Computed values

Within rev-vdW-DF2, the band of the skeletal bend at Si bonded to C and three O (the lower in wavenumber of 2 such; 2 modes per cell) at the reacting site after the step O-H* + SiPh(OMe)3 → O-SiPh(OMe)2* + MeOH on amorphous SiO2 surface with 4.1 OH groups per nm² (supercell cross-section 1.5 nm²) (remark: not checked against measurements; one small patch, and a learned potential made the glass; the product may have lower forms; less sure, as it couples to atoms that were held) is found to have an IR intensity per cell with the field normal to the surface of 22 km/mol.
Within LAK on r2SCAN geometries, an H atom (neighbours Zn at 1.72 Å (which has 4 O); nearest O at 2.31 and 2.35 Å) with the most spin in its sphere at interstitial H (charge 0; as H on metal; nearest metals Zn at 1.7 Å, Zn at 2.4 Å, In at 2.8 Å, In at 3.1 Å and Zn at 3.2 Å) in indium zinc oxide (amorphous, 2 In per 1 Zn) (remark: a learned potential made the glass; the structure isn't a minimum in HSE06; this form is never the stable one in HSE06) is found to have a site-projected s spin magnetisation (PAW sphere) of 0.249 electrons.
P on Al's site in wurtzite AlN in P63mc (charge -3, spin 1/2, about C1 symmetry, nucleus: Al with 4 N at 1.82 to 1.89 Å, 3.13 Å from the atom with the most spin) was studied in PBEsol on HSE06 geometries (remark: this charge is never the stable one; the isotropic part lacks core polarization), where its ²⁷Al isotropic hyperfine coupling constant equals 46.2 MHz and its ²⁷Al dipolar hyperfine coupling b (A∥ = a_iso + 2b) equals 2.52 MHz.
The reaction [C5H4N]* + Ru(tmm)(CO)3 → [C5H4N]Ru(tmm)(CO)2* + CO (Ru(tmm)(CO)3 = tricarbonyl(trimethylenemethane)ruthenium) at a full inhibitor layer of pyridine (bound by pyridine → C5H4N* + ½ H2; 4.6 per nm²) on bare molybdenum(110) (simulation cell cross-section 1.54 nm²) was studied in r2SCAN+rVV10 (remark: not checked against measurements; from a constrained structure, not a true saddle), where its apparent activation energy relative to the separated reactants equals 4.13 eV and its Ea from the adsorbed state equals 4.63 eV.
wurtzite AlN alloyed with Zn and Ti at 25% and 25% of the cation sites, respectively (relaxed lattice parameters and positions (zero stress), one Al24Zn12Ti12N48 SQS, no configurational averaging) was studied in LDA (remark: not checked against measurements), where its cell length a equals 3.166 Å and its lattice parameter c equals 5.013 Å.
Within r²SCAN, an O atom (bonded to 2 In, 1 Ga and 1 Zn; 3.54 Å from the defect) at an O vacancy (charge +2; the missing O was bonded to 2 In and 1 Ga; nearest metals Ga at 2.4 Å, In at 2.5 Å, In at 2.5 Å, Ga at 3.0 Å and Zn at 3.1 Å) in a-InGaZnO4 (remark: such values missed their lab check; a learned potential made the glass) is found to have a ¹⁷O QCC (C_Q) of 3.60 MHz and a quadrupole asymmetry parameter η of 0.59.
The point defect H_{i} in InP (1×10²⁰ cm⁻³ of defects in the +1 charge state, neglecting phonon-carrier scattering) was studied in r2SCAN + T-matrix and Boltzmann transport (remark: this method missed its lab check on dopants that give free carriers; the defect's scattering is probably a little low; rough, as an atom is too loosely held to be harmonic), where its κL (300 K, boundary MFP 20 nm) equals 3.80 W/mK, its κL (300 K, boundary MFP 100 nm) equals 7.88 W/mK and its κL (300 K, boundary MFP 1000 nm) equals 13.5 W/mK.
the gas-phase dissociative electron attachment e⁻ + SiMeBr → SiMe + Br⁻ was studied in PBE0-D3(BJ)//ωB97X-D3(BJ) (remark: not checked against measurements), where its thermochemical onset at 0 K equals 0.58 eV.
Within r²SCAN, wurtzite AlN alloyed with Ga and Lu at 16.7% and 16.7% of the cation sites, respectively (relaxed lattice parameters and positions (zero stress), one Al32Ga8Lu8N48 SQS, no configurational averaging) is found to have a static dielectric tensor component ε11 = ε22 at constant strain (3 ∥ c) of 8.95 and an ε33^S (static) of 10.79.
Within ωB97M-V//ωB97X-D3(BJ), the gas-phase dissociation W(iPr)Cl5⁺ (rearranged) → W(iPr)Cl4 + Cl⁺ (remark: not checked against measurements) is found to have a dissociation energy D_0 of 7.80 eV.
A Zn atom (bonded to 5 O at 1.94 to 2.24 Å) in amorphous In-Ga-Zn-O (In:Ga:Zn = 2:1:2) (quenched, defect-free, sample ID 3) was studied in r2SCAN with semicore states (remark: such values missed their lab check; a learned potential made the glass), where its C_Q (e²qQ/h) of ⁶⁷Zn equals -12.7 MHz.
Ir2Al9 in P2_1/c (r²SCAN geometry, a < b < c setting) was studied in r2SCAN with spin–orbit coupling + Boltzmann transport with a constant mean free path (remark: the same calculation in r2SCAN missed its lab check), where its Hall carrier concentration nH at 295 K (from the magnitude of the mean RH) equals 2.94 ×10²² cm⁻³ and its carrier Hall mobility normalised to a mean free path of 1 nm at 295 K equals 0.689 cm² V⁻¹ s⁻¹.